compound	space group	case	method	E(³T_2) of Ni²⁺ [eV]	Ni²⁺ ³T_1(F) absorption band energy [eV]	Ni²⁺ ³A_2 → ³T_1(P) transition energy [eV]
Ta₂Ti₄Zn₅O₁₈	R3̄, No. 148	ion: Ni2+, site: Zn	NEVPT2	0.95	1.61	3.23